Compound, Space group, System, Theory, Remark, ²⁹Si isotropic hyperfine coupling constant [MHz], Anisotropic ²⁹Si hyperfine constant b (A∥ = a + 2b) [MHz]
Si-I, -, "V_Si-O_i, charge +1, spin 1/2, about C2v symmetry, nucleus: Si with 3 Si at 2.32 to 2.33 Å, with the most spin, mean of 2 alike", DD-PBE0 on HSE06 geometries, the isotropic part lacks core polarization, -52.9, -30.9
beta-Si3N4, -, "Al_Si-C_N, charge +1, spin 1/2, on the N site with 3 Si at a mean 1.73 Å, about C1 symmetry, nucleus: Si with 4 N at 1.67 to 1.96 Å, 2.86 Å from the atom with the most spin", DD-PBE0 on HSE06 geometries, the isotropic part lacks core polarization, -29.2, -3.72
4H-SiC, P63mc, "Ni on Si's site, 4H polytype, charge +1, spin 1/2, on the hexagonal site of Si, about Cs symmetry, nucleus: Si with 4 C at 1.87 to 1.89 Å, 3.13 Å from the atom with the most spin, mean of 2 alike", HSE, the isotropic part lacks core polarization, -13.6, -2.10